DFT results

Crystal, Space group, System, Method, Remark, Result
In6NP4As, R3, -2% biaxial strain parallel to (0001), HSE06, -, computed E_gap 0.51 eV
BaAg4As2, R-3m, -, PET-OMat-S (machine-learned potential), -, bulk modulus B 58 GPa
IrPtRh2, P2/m, -, BEEF-vdW, -, "near-Fermi-level density of states (DOS, window half-width ≈ 0.4 eV) 1.523 states/eV per atom; excess enthalpy over a mechanical mixture of R-3m IrRh and R-3m PtRh 29.15 meV/atom"
ordered ZnS0.25Se0.75, Cm, -, PBE0, -, computed E_gap 3.18 eV
RbCaIrH6, F-43m, -, r2SCAN, without LO-TO splitting, highest-frequency Γ mode without LO–TO splitting 2035 cm^-1
ordered Ba0.25Sr0.75S, P4/mmm, -, r2SCAN, doubtful, electron band mass 0.44 m_e
ordered GaP0.8Sb0.2, Cm, -, HSE06, -, lowest zone-centre optic mode frequency (negative when imaginary) 65.12 cm^-1
ordered In0.4Ga0.6As0.8Sb0.2, R3m, -1% biaxial strain parallel to (0001), HSE06, -, energy difference ΔE with respect to the unstrained lattice 2.141 meV/atom; direction-averaged in-plane stress σip (positive for tension) -1.329 GPa
SrRuCoAs2, I-4m2, -, PBEsol+DMFT, -, max. long-lived d moment (PM state) 0.091 Bohr magnetons; largest instantaneous d-shell moment m_inst 1.465 Bohr magnetons; QP mass enhancement 1.171
HfIrCuAl, F-43m, -, LDA, -, formation enthalpy -0.65 eV/atom
HfFeIrIn, F-43m, -, HSE06, without LO-TO splitting, highest-frequency Γ mode without LO–TO splitting 231 cm^-1
BaSrCu, I4mm, -, r2SCAN, -, formation enthalpy 0.05 eV/atom
Nb5Hf, C2/m, -1% uniaxial strain along [100], WC, -, "near-Fermi-level density of states (DOS, window half-width ≈ 0.2 eV) 1.491 states/eV per atom"
PbHg2MgTe2S2, C2, -, r2SCAN, -, formation enthalpy -0.50 eV/atom
B11 TiCu, -, "(100) plane strained biaxially by +2.4%, remaining dimensions unchanged", optB88-vdW, -, "near-Fermi-level density of states (DOS, window half-width ≈ 0.2 eV) 0.652 states/eV per atom; Fermi velocity averaged over the Fermi surface 3.721 10⁵ m/s; energy difference ΔE with respect to the unstrained lattice 13.70 meV/atom; direction-averaged in-plane stress σip (positive for tension) 6.216 GPa"
In5NP3As, Imm2, -, GFN1-xTB (tight binding), without LO-TO splitting, highest-frequency Γ mode without LO–TO splitting 385 cm^-1
Cd2CuInS4, I-42m, -, HSE06, -, computed E_gap 1.49 eV
ordered Mg0.5Cd0.5O, R-3m, -, r2SCAN, -, static dielectric constant κ 14.4
Ti3AlC, Pm-3m, uniaxial strain ε = +1.5% along [110], HSE06, -, lowest zone-centre optic mode frequency (negative when imaginary) 212.5 cm^-1
barium cyanamide, R-3m, -1% biaxial strain parallel to (0001), G0W0+BSE, -, binding energy Eb of the lowest-energy direct exciton 1.095 eV; n(589 nm) with excitonic effects 1.884
Pd3Se2, R32, at p = 7.5 GPa, HSE06, without LO-TO splitting, highest-frequency Γ mode without LO–TO splitting 247 cm^-1
MgAs2, Pna21, -, HSE06, -, computed E_gap 1.80 eV
AgInGa4Te3SSe4, Cm, -, r2SCAN, doubtful, hole conductivity effective mass (directional harmonic mean) 0.679 m_e
Cd4MgZnSe5Te, Cm, -2% biaxial strain parallel to (001), N12, -, V/N 27.5 Å³/atom